DFT results

formula & system & theory & remark & result \\
\hline
(011)-oriented head-to-tail 90° domain wall in the Pca21 phase of ZrO$_{2}$ & a twin that exchanges b and c, by the operation (a,c,b) & r²SCAN & not checked against measurements & σ$_{DW}$ 248.5 mJ/m²; DW motion barrier for a uniform one-step displacement of the whole wall, O confined to its cation tetrahedron 6.3 mJ/m²; change in polarization across the wall, with oxygen staying in its cation tetrahedron 73.1 μC cm⁻² \\
gaseous ScCl3(OMe2)⁺ & doublet, cation of: trichloro(dimethyl ether)scandium & ωB97X-D3(BJ) & - & maximum Hirshfeld atomic spin population for Cl 0.50; Hirshfeld spin population on the dimethyl ether ligand 0.00 \\
gas-phase dissociative ionization e⁻ + GaMe(OH) → Ga(OH)⁺ + CH3 + 2 e⁻ & - & CCSD(T)//ωB97X-D3(BJ) & not checked against measurements & reaction threshold energy from thermochemistry at 0 K 10.53 eV \\
hexagonal wurtzite Al$_{0.67}$Sc$_{0.33}$N(0001) slab between the Si-terminated (111) surfaces of two CoSi$_{2}$ electrodes shorted together & 8 cation planes thick, ordered alloy with zigzag chains of the rarer cation, fluorite-type CoSi2 strained to fit the film, abrupt single-domain model, polarized from bottom to top, with one N moved from the film's outermost layer into the electrode at the top interface, one per 83 Å², neutral cell & PBEsol on r2SCAN+rVV10 geometries & not checked against measurements; an electrode reconstructed & energy to transfer that N atom into the electrode 4.00 eV \\